HSE06 + one-dimensional multiphonon theory predicts that Tc on Ga's site in InGaZnO4 [P2/m] (with its cations ordered, net spin 2 μB at charge +2 and 3 μB at charge +1) (remark: from an extrapolated curve; other routes probably dominate; such values missed their lab check badly, and real capture can be far faster) has a direct multiphonon capture cross-section at 300 K (electron capture at charge +2) of 1.1e-16 cm², a direct multiphonon capture cross-section at 150 K (electron capture at charge +2) of 1.7e-16 cm², a direct multiphonon capture cross-section at 450 K (electron capture at charge +2) of 8.6e-17 cm², a direct multiphonon capture coefficient at 300 K (electron capture at charge +2) of 2.6e-09 cm³/s and an activation energy of the capture cross-section near 300 K (electron capture at charge +2) of -0.02 eV.
HSE06 predicts that extra O atom at an interstitial site near the amorphous Al2O3/amorphous InGa3Zn2O8 interface (d = 1.6 Å from interface 2 into a-InGa3Zn2O8, bonding: 1 O (q = +2), 2 Ga + 1 Zn (q = -2)) (remark: one site in one model; includes a wider rearrangement of the stack; not converged with the cell's size; this method missed its lab check) has a transition level above valence band of amorphous InGa3Zn2O8 (+2/+1) of 1.19 eV, a transition level below conduction band of amorphous InGa3Zn2O8 (+2/+1) of 1.67 eV, a transition level above valence band of amorphous Al2O3 (+2/+1) of 0.81 eV and a transition level below conduction band of amorphous Al2O3 (+2/+1) of 4.63 eV.
transition-state theory on HSE06-D3(BJ)//r²SCAN+rVV10 gives the reaction [C5H9O2]* + HfCp(NMe2)3 → NMe2* + [C5H9O2]Hf(C5H5)(NMe2)2 (HfCp(NMe2)3 = (cyclopentadienyl)tris(dimethylamido)hafnium) at a full inhibitor layer of pivalic acid (bound by tBuCOOH + OH* → C5H9O2* + H2O; 2.8 per nm²) on amorphous SiO2 with 4.1 OH per nm² (1.45 nm² cell, gas at 10 Pa) (remark: not checked against measurements; a spectator ligand has slipped on or left its metal; one patch of a glass that a learned potential made; the slab has a lower form; with estimated vibrations) a log10 of the rate constant of the reaction from the adsorbed state in s⁻¹ (250 °C) of -16.8.
PW6B95-D3(BJ)//ωB97X-D3(BJ) predicts that the protolytic elimination of HBr from TiBr4 + HCOOH to form Ti(HCOO)Br3 in the gas phase (remark: the same calculation in ωB97M-V missed its lab check on transition metals' reaction enthalpies) has a reaction enthalpy at 298 K of 25.8 kJ/mol.
detailed balance with unit sticking on r²SCAN+rVV10//rev-vdW-DF2 predicts that HCHO on Ru(10-15) (remark: the same calculation in rev-vdW-DF2 missed its lab check on binding energies) has a log10 of the desorption rate constant in s⁻¹ (200 °C) of -4.6, a log10 of the desorption rate constant in s⁻¹ (300 °C) of -0.9 and a log10 of the desorption rate constant in s⁻¹ (400 °C) of 1.6.
HSE06 on r²SCAN geometries predicts that a Ga atom (neighbours O at 1.81, 1.85, 1.85 and 1.87 Å; nearest metal Ga at 2.90 Å; 4.75 Å from the defect) at an O vacancy holding one H (charge 0; as H on metal; the missing O was bonded to 3 Ga; nearest metals Ga at 1.7 Å, Ga at 1.8 Å, Ga at 2.1 Å, Ga at 3.4 Å and Ga at 3.4 Å) in Ga2O3 in the amorphous phase (remark: a learned potential made the glass; this form is never the stable one in HSE06) has a net s spin on the atom (in its PAW sphere) of 0.002 electrons, a net p spin on the atom (in its PAW sphere) of 0.003 electrons and a net d spin on the atom (in its PAW sphere) of 0.000 electrons.
r²SCAN+rVV10 gives the band of the C-C stretch of CH3 bonded to C (mixed with the wag of CH2 bonded to C and Si; one mode per cell) at the reacting site after the step Si-H* + Si(nPr)(OMe)3 → Si-Si(nPr)(OMe)2* + MeOH on Si(100)-(2×1), with one H on each dimer atom (1.2 nm² cell) (remark: the product may have lower forms) a mean length of the stretching bonds of 1.522 Å, a Cartesian force constant between the bond's two atoms (along the bond) of 18.5 eV/Å² and a share of the named motion in the band of 50 %.
RPBE//r²SCAN+rVV10 gives the etch step (*N)SiF3 + H(g) → *N• + SiHF3(g) (H• breaking the last Si-N back bond, from the Si side; once the site has reacted with 2 HF) on amorphous Si3N4 terminated with 4.3 F atoms and 4.3 NH groups per nm² (at a site with one Si that starts bonded to F at 1.57, F at 1.58, F at 1.58 and N at 1.67 Å, whose 1.67 Å bond breaks, 1.16 nm² cell) (remark: r2SCAN+rVV10 missed its lab check on barriers; its edge-sharing tetrahedra may be unusually reactive; no saddle was found; one patch of a glass that a learned potential made; one site of one small amorphous model; semilocal DFT tends to lower or remove radicals' barriers; the surface is metastable, as it has a lower form) an activation barrier (from the adsorbed state) of 0.30 eV and an overall barrier (largest rise from any state to a later one, desorption included) of 0.39 eV.
binary-encounter-Bethe (BEB) theory on Hartree-Fock orbitals with an ωB97M-V threshold gives gaseous O2CH (name: the neutral radical of the formato ligand) (remark: not checked against measurements; its ionization threshold is unsure) an electron energy at the peak of the ionization cross section of 101 eV.
ωB97M-V//PBE0-D3(BJ) gives the gas-phase reaction Se(NHtBu)2 → Se(NH2)(NHtBu) + Me2C=CH2 (remark: not checked against measurements) a reaction enthalpy at 298 K of 72.5 kJ/mol, a Gibbs energy of reaction at 298 K and 1 bar of 13 kJ/mol, a Gibbs energy of reaction at 500 K and 1 bar of -28 kJ/mol and a Gibbs energy of reaction at 700 K and 1 bar of -69 kJ/mol.
HSE06 predicts that a vacancy of N beside a vacancy of N in free-standing monolayer h-BN (remark: depends on the cell's size; not checked against measurements) has a binding energy (positive if they attract) (between neutral defects) of 3.64 eV.
harmonic transition-state theory on r²SCAN+rVV10//rev-vdW-DF2 gives CHNH(a) → HCN(a) + H(a) on CoAl(110)-Al/Co (remark: the same calculation in rev-vdW-DF2 missed its lab check on barriers; the energy of spin polarization is rev-vdW-DF2's; the slab's lower magnetic state isn't used) a log10 of the forward rate constant in s⁻¹ (200 °C) of 0.9, a log10 of the forward rate constant in s⁻¹ (300 °C) of 3.1, a log10 of the forward rate constant in s⁻¹ (400 °C) of 4.7 and a log10 of the backward rate constant in s⁻¹ (300 °C, per site at unit coverages) of -3.7.
PBEsol on r²SCAN+rVV10 geometries predicts that a shorted capacitor of polar (Pca21) Hf0.5Zr0.5O2 (001) between W(110) electrodes (8 cation planes thick, ordered alloy, bcc W strained to fit the film, abrupt single-domain model, polarization counted from cubic fluorite, with 1/2 O removed for each outermost cation at its top interface, polarized toward the top interface) (remark: not checked against measurements) has an out-of-plane electric field in the film (negative if it opposes the polarization) of -2.3 MV/cm.
PBEsol on r²SCAN+rVV10 geometries gives a shorted capacitor of wurtzite Al0.67Sc0.33N (0001) between Pt(111) electrodes (8 cation planes thick, ordered alloy with zigzag chains of the rarer cation, fcc Pt strained to fit the film, abrupt single-domain model, with Si in place of all the outermost cations at its top interface, polarized toward the top interface) (remark: not checked against measurements; an electrode reconstructed) an out-of-plane electric field in the film (negative if it opposes the polarization) of 3.9 MV/cm.
optB88-vdW//r²SCAN+rVV10 gives the reaction HBpin → B(pin)* + H* (HBpin = pinacolborane) on clean copper (111) surface (supercell area of 0.88 nm²) (remark: not checked against measurements) a reaction energy (from the separated reactants to the adsorbed products) of -0.42 eV.
r²SCAN-D4//ωB97X-D3(BJ) gives the gas-phase oxidative addition MoCp2 + CH3OH → MoH(CH3O)Cp2 (remark: the same calculation in ωB97M-V missed its lab check on activation energies) an activation enthalpy at 298 K (from separated reactants, singlet path) of 24.5 kJ/mol.
r²SCAN-D4//PBE0-D3(BJ) gives the gas-phase reaction Zr(NMe2)3(NiPr2) → ZrH(NMe2)3 + iPrN=CMe2 (remark: not checked against measurements; the saddle lies below the separated products) an activation enthalpy at 298 K (one step) of 146.2 kJ/mol.
RPBE//rev-vdW-DF2 gives AlHCl2(a) → AlHCl(a) + Cl(a) on IrAl(110)-Al/Ir (remark: this method puts whole depositions too far uphill; a bond is so stretched that an adsorbate may be little more than its pieces) a reaction energy (each species adsorbed separately) of 0.33 eV.
LDA predicts that TiO2 in the rutile structure with Al on 2 of the Ti sites and 1 O site left vacant in 16 formula units (lowest arrangement found, (101) film strained 50% of the way to the lattice of MoO2, space group P1) (remark: not checked against measurements; the rutile cell can't hold a distortion that may lower it; for one orientation of the dopants) has a strain energy relative to the stress-free cell of 30.8 meV per formula unit, a mean in-plane stress (positive if tensile) of 6.8 GPa, a strain imposed on the film's plane through the basal lattice constant (positive if tensile) of 3.07 % and a strain imposed on the film's plane through lattice constant c (positive if tensile) of -2.65 %.
LAK gives a stack of amorphous Al2O3 between TaN(001) electrodes with 4.8 extra O atoms/nm² (at interface 2) (remark: one small model of the interface; the same calculation in HSE06 failed its lab check on electron barriers) a hole barrier from the Fermi level to the oxide's VBM of 2.72 eV.
LAK on r²SCAN geometries predicts that P-4m2 Si3Ge with 2.5×10²⁰ Bi atoms/cm³ occupying 2.08% of the Ge positions (long-range-ordered alloy, regularly spaced neutral dopants, constrained to the pristine r2SCAN cell, no SO coupling) (remark: not checked against measurements; the sampled k-points may miss some valleys) has a Fermi level above the conduction band edge (undoped host with as many electrons in jellium) of 0.225 eV.
r²SCAN+rVV10 gives the system of one Si atom and an unsupported graphene layer with one vacant C site (at the transition state for permeation) a net spin moment of 0.00 μB.
PBE0-D3(BJ)//ωB97X-D3(BJ) predicts that the gas-phase dissociative electron attachment e⁻ + SiEt3Cl → SiEt3 + Cl⁻ (remark: not checked against measurements) has a thermochemical threshold energy at 0 K of 1.46 eV.
RPBE on rescaled rev-vdW-DF2 geometries gives the (100) face of iridium with one germanium atom incorporated substitutionally in its first atomic layer (remark: the same calculation in rev-vdW-DF2 missed its lab check on pure metals; the real surface reconstructs, unlike this one) a substitution energy (Ge taken from solid Ge, Ir returned to solid Ir) of -1.06 eV and a segregation energy (from the like site 3.8 Å deep, negative if this site is favored) of -1.60 eV.